Calculated properties

single Ag atom on suspended pristine single-layer 1H-MoS$_2$, 4% biaxial tension applied, relaxed adsorbed position, 81 atoms per periodic cell of the sheet | HSE06+rVV10 on r2SCAN+rVV10 geometries (remark: the spin state depends on the k-mesh) | HOMO level, with the atom-side vacuum level as zero -4.89 eV | lowest unoccupied eigenvalue aligned to the electrostatic vacuum potential on the atom's side -4.55 eV
fluorite-type CoSi$_2$ (space group Fm$\bar{3}$m, no. 225) | r2SCAN (VASP) (remark: not checked against measurements) | total Fermi surface area, summed over both spins 32.7 Å⁻² | average Fermi velocity 8.18 ×10⁵ m/s | g(E$_F$), electronic density of states per atom at the Fermi level 0.321 states/(eV atom)
splitting of surface-bound CHNH into surface-bound CH and NH on the nitrogen-terminated (10$\bar{1}$1) face of the epsilon phase of TaN | RPBE//rev-vdW-DF2 | activation energy from the adsorbed reactant 1.74 eV
Ag, substitutional Co (CoAg) | RPBE (remark: the same calculation in PBEsol missed its lab check) | elastic dipole P, with P$_{ij}$ = P δ$_{ij}$ (positive for expansion of the host) -2.7 eV
a single Cu adatom on Cu(100) with Ta in a quarter of its top layer | RPBE (remark: not checked against measurements; the adatom is partly embedded, or the surface buckles under it; the added element's arrangement is assumed) | hopping diffusion barrier E$_{hop}$ along the lowest-barrier direction 0.429 eV | activation energy for adatom exchange with a surface atom 0.228 eV
dissociative electron attachment to gas-phase TaHCl yielding TaH⁻ + Cl | B2GP-PLYP-D3(BJ)//ωB97X-D3(BJ) (remark: not checked against measurements; a ground state's spin is unsure) | minimum energy thermochemically required for the reaction at 0 K 4.17 eV
corundum (Al$_2$O$_3$), pair made of a H interstitial and a C dopant on an O site ($\mathrm{H_{i}}$–$\mathrm{C_{O}}$), charge -1, C1 symmetry, atom: the defect's C, with 1 H and 4 Al as neighbours | DFT (r2SCAN) | Einstein frequency along the stiffest axis (all other atoms fixed) 1023 cm-1 | Einstein wavenumber along the intermediate principal axis (all other atoms fixed) 933 cm-1 | lowest vibrational wavenumber from the single-atom partial Hessian (all other atoms frozen) 789 cm-1
gaseous YH(OH), name: hydrido(hydroxo)yttrium | ωB97M-V//ωB97X-D3(BJ) (remark: not checked against measurements) | adiabatic ionization potential 5.81 eV
Pca2₁ ZrO$_2$ with Gd on 6.25% and Ta on 6.25% of the cation sites, σ = 0, Zr$_{28}$Gd$_2$Ta$_2$O$_{64}$ SQS (one configuration), monodomain, direction 1 = longest axis, direction 3 = +P defined from the fluorite structure | hybrid DFT (HSE06) (remark: not checked against measurements) | stiffness tensor element c$_{11}$ 331 GPa | stiffness tensor element c$_{22}$ 393 GPa | stiffness tensor element c$_{33}$ 384 GPa | stiffness tensor element c$_{23}$ 128 GPa | stiffness tensor element c$_{13}$ 97 GPa | stiffness tensor element c$_{12}$ 128 GPa
4H-SiC, pair made of a C vacancy defect and an Al dopant on a Si site (VC–AlSi), 4H polytype, charge -2, spin 1/2, on the hexagonal site of Si and the quasi-cubic site of C, about Cs symmetry, nucleus: C with 3 Si at 1.84 to 1.86 Å and 1 Al at 2.05 Å, 3.57 Å from the atom with the most spin, mean of 2 alike | PBEsol on HSE06 geometries | isotropic ¹³C hyperfine coupling constant 11.2 MHz | anisotropic ¹³C HFC A$_{aniso}$ (A∥ = A$_{iso}$ + 2A_aniso) 1.99 MHz | spin density integrated over the atom's Voronoi cell 0.020 electrons
strontium- and titanium-codoped wurtzite AlN, with 25% and 25% of cation sites occupied, respectively, zero pressure, one Al$_{24}$Sr$_{12}$Ti$_{12}$N$_{48}$ SQS | DFT (LDA) | √(C$_{33}$^D/ρ) 7.12 km/s
gaseous diisopropylzinc (Zn(iPr)2), C atom (bonded to 3 H and C; one of 4 alike), isolated molecular species | PBEsol ΔSCF on r2SCAN+rVV10 geometries (remark: its lab check passed, but lacked some of these elements) | C 1s core ionization energy (vacuum-level reference, calibrated using one measured peak) 290.25 eV | C 1s XPS peak shift in binding energy, referenced to C with 4 bonded H neighbours in CH$_4$ vapour -0.59 eV
the gas-phase dissociative ionization e⁻ + Si(CF3)Cl2 → SiCl2 + CF3⁺ + 2 e⁻ | r2SCAN-D4//ωB97X-D3(BJ) (remark: not checked against measurements) | minimum energy thermochemically required for the reaction at 0 K 10.93 eV
reaction Rh(cod)Cp(g) + 13 NH3(g) → Rh(s) + 13 HCN(g) + 43/2 H2(g), cod: 1,5-cyclooctadiene | ωB97M-V with measured sublimation enthalpies (remark: this method missed its lab check) | change in enthalpy on reaction, ΔH, at 298 K 23.16 eV
gas-phase dissociation NHEt → CH2=NH + CH3, parent molecule: ethylaminyl radical | PBE0-D3(BJ)//ωB97X-D3(BJ) (remark: not checked against measurements) | BDE at 0 K 1.06 eV
B substituting for Si at the coincidence interface of C54 TiSi2(001) with Ti-terminated TiN(111), substituting on the most compressed Si site, one solute atom per 1.38 nm², matched at 7:19 surface cells, rotated by 4.2°, TiN strained by -3.1% and -3.6%, with a the shortest axis and c the longest | DFT (r2SCAN) (remark: not checked against measurements; an idealized interface, with no sites tried inside the TiN; the host has moments that may be an artifact; the interface was relaxed in a higher electronic state) | energy change on moving the solute from a substitutional site in bulk TiSi$_2$ to the segregation site -0.43 eV
gas-phase dissociative ionization e⁻ + nHexNH2 → CH3CH2CH2CH2CH2⁺ (rearranged) + CH2NH2 + 2 e⁻, parent molecule: hexylamine | B2GP-PLYP-D3(BJ)//ωB97X-D3(BJ) (remark: this method's mean absolute error is over its lab check's limit) | minimum energy thermochemically required for the reaction at 0 K 10.26 eV
Al (space group Fm$\bar{3}$m, no. 225), Zn replacing Al at the coherent twin interface with (111) twin plane | RPBE on rescaled r2SCAN geometries (VASP) (remark: not checked against measurements) | E$_{seg}$ at the site nearest the fault plane, negative for binding 0.002 eV | E$_{seg}$ at the most stable site near the fault, negative for binding -0.007 eV
amorphous phase of In-Ga-Zn-O with 4:2:3 cation stoichiometry, O atom (bonded to 2 In and 1 Ga at 1.86 to 2.10 Å), sample 6, generated by quenching, no defect introduced | HSE06 on r2SCAN geometries (remark: such values missed their lab check; a learned potential made the glass) | NQCC C_Q for ¹⁷O 4.99 MHz
gas-phase dissociation AlMe2(NMe2)⁻ → AlMe(NMe2)⁻ + CH3 | ωB97M-V//ωB97X-D3(BJ) (remark: not checked against measurements; the ion is at best metastable) | reaction energy for dissociation at 0 K 2.30 eV
regular silicon-oxygen bond near the interface of amorphous SiO$_2$ on amorphous InGaZnO$_4$, 0.1 Å into the amorphous InGaZnO4 from interface 2, total charge 0, reaction: Si-O + H2 → Si-H + H-O | hybrid DFT (HSE06) (remark: one path at one site in one model; an end point may not be fully relaxed; the path dips below its end; the products have a lower arrangement; not checked against measurements) | final-state energy, E$_{FS}$, with the bare neutral site and H$_2$ in the gas phase as the energy zero 1.60 eV
hydrolytic Si–N scission mediated by aqueous HF in a SiF$_3$-N(SiH$_3$)$_2$ cluster representing silicon nitride, associative attack at 1 molar etchant, with 3 more water molecules included explicitly | ωB97M-V/C-PCM//B3LYP-D4 (remark: this method missed its lab check; in ωB97M-V/SMD it lies below a neighboring minimum, so is no barrier from that side) | G$_{rel}$ of the 4th TS (H transfer, 25 °C, zero at separated reactants) -11.7 kJ/mol
Si, pair made of substitutional C and substitutional Bi (CSi–BiSi), charge +1, atom: Bi with 1 C at 2.40 Å and 3 Si at 2.66 Å, part of the defect | PBEsol ΔSCF on r2SCAN geometries (remark: such values missed their lab check, which had only other elements; one k-point can split like atoms by about 0.3 eV; the frozen core may make Bi's shifts too large; less sure, as charge may have moved towards the hole) | Bi 4f core-level shift with respect to Bi_Si in the +1 charge state 0.22 eV
dissociative electron attachment to gas-phase Rh(CO)(NO) producing Rh(CO)⁻ and NO | ωB97M-V//ωB97X-D3(BJ) (remark: not checked against measurements) | minimum energy thermochemically required for the reaction at 0 K 0.91 eV
amorphous In-Ga-Zn oxide (In:Ga:Zn = 1:1:4), Ga atom (neighbours O at 1.85, 1.85 and 1.87 Å; nearest metal Zn at 3.07 Å; 1.76 Å from the defect) with the most spin in its sphere at an O vacancy (charge +1; the missing O was bonded to 1 Ga and 2 Zn; nearest metals Ga at 1.8 Å, Zn at 2.0 Å, Zn at 2.3 Å, Zn at 3.1 Å and Zn at 3.1 Å) | LAK on r2SCAN geometries (remark: not checked against measurements; a learned potential made the glass; the isotropic part lacks core polarization; this form is never the stable one in HSE06) | isotropic ⁶⁹Ga hyperfine interaction A$_{iso}$ 2070 MHz | smallest-magnitude ⁶⁹Ga A-tensor principal value 1996 MHz | intermediate-magnitude principal value of the ⁶⁹Ga hyperfine tensor 1998 MHz | largest-magnitude principal value of the ⁶⁹Ga hyperfine tensor 2216 MHz
AlN, Ga dopant on an Al site (GaAl), neutral defect, directionally averaged | r2SCAN + T-matrix and Boltzmann transport (remark: this method missed its lab check) | κ$_{lat}$(300 K) at a defect concentration of 1×10¹⁷ cm⁻³ 344 W m-1 K-1 | phonon thermal conductivity at room temperature and a defect density of 1 × 10¹⁸ cm⁻³ 338 W m-1 K-1 | 300 K lattice thermal conductivity at a defect density of 1E19 cm-3 299 W m-1 K-1 | lattice contribution to the thermal conductivity at room temperature with 1 × 10²⁰ defects per cm³ 184 W m-1 K-1 | lattice part of the thermal conductivity at room temperature with 1 × 10²¹ defects per cm³ 71.6 W m-1 K-1
SiO$_2$ (amorphous, dried, strained and exposed Si, free OH: 1.4/nm²), O atom (in C5H13AlO; bonded to C and Al, and to Si of the surface) of reacted AlMe2(OiPr) (inserted into a surface Si-O bond), adsorbed at an areal density of 0.69/nm² | PBEsol ΔSCF on r2SCAN+rVV10 geometries (remark: not checked against measurements; one small patch, and a learned potential made the glass; the surface is metastable, as it has a lower form; other products may be lower) | shift in oxygen 1s binding energy from that of oxygen bonded to carbon and aluminum in dimethylaluminium isopropoxide vapour 2.31 eV
PtAg$_3$ (space group Pm$\bar{3}$m, no. 221), (110) single crystal, in-plane transport perpendicular to [001], fully diffuse surface scattering (p = 0) | r2SCAN + a Boltzmann size-effect model (remark: not checked against measurements; its bulk resistivity comes from a calculation that missed its lab check) | resistivity of a 5 nm wide square wire at 295 K 23.3 μΩ-cm | resistivity of a 10 nm wide square wire at 295 K 13.1 μΩ-cm | resistivity of a 20 nm wide square wire at 295 K 7.85 μΩ-cm
the reaction SiCl2F* → SiCl2* + F* on Si-terminated TaSi2(10-12) | optB88-vdW//rev-vdW-DF2 (remark: the same calculation in rev-vdW-DF2 missed its lab check; the saddle has no imaginary mode on a rigid slab) | activation energy from the adsorbed reactant 0.29 eV
I⁻ + Bi channel in DEA to gaseous BiI | PBE0-D3(BJ)//ωB97X-D3(BJ) (remark: not checked against measurements) | minimum energy thermochemically required for the reaction at 0 K -0.74 eV
the gas-phase reaction SiH3(nPr) → SiH3 + nPr | a collision-limit estimate on CCSD(T)//PBE0-D3(BJ) (remark: not checked against measurements) | upper-bound log10 k(p→∞) at 200 °C, with k in s⁻¹ -19.8 | upper-bound log10 k(p→∞) at 300 °C, with k in s⁻¹ -13.0 | upper-bound log10 k(p→∞) at 400 °C, with k in s⁻¹ -8.3
amorphous phase of In-Ga-Zn-O with 2:1:1 cation stoichiometry, O atom (of a hydroxyl; neighbours In at 2.16 Å (which has 5 O), In at 2.22 Å (6 O); H at 0.980 Å; 0.98 Å from the defect) at interstitial H (charge +1; as a hydroxyl; nearest metals Zn at 2.5 Å, In at 2.6 Å, In at 2.7 Å, In at 2.9 Å and In at 3.2 Å) | LAK ΔSCF on r2SCAN geometries (remark: a learned potential made the glass; without the cell's charged background, about 0.2 eV higher per unit of positive charge) | XPS chemical shift ΔE$_b$ of the O 1s level relative to its mean in the defect-free film 1.85 eV